Computed values

Cr3Si (space group Pm-3n)
functional: r2SCAN meta-GGA
density of states within about 0.2 eV of the Fermi energy: 0.645 states/eV per atom

Ba<sub>3</sub>MgS<sub>4</sub> (space group Pm-3m)
functional: r2SCAN meta-GGA
remark: doubtful: it includes the strain energy of another functional's geometry
enthalpy of formation: -2.00 eV/atom